{"compound": "Ga₃In₂O₆N", "space_group": "Pmma, orthorhombic", "method": "DFT (r2SCAN)", "mean atomic volume [A^3/atom]": 12}
{"compound": "Pt₃Li₂", "space_group": "P6₃/mmc, hexagonal", "method": "DFT (r2SCAN)", "mean atomic volume [A^3/atom]": 14}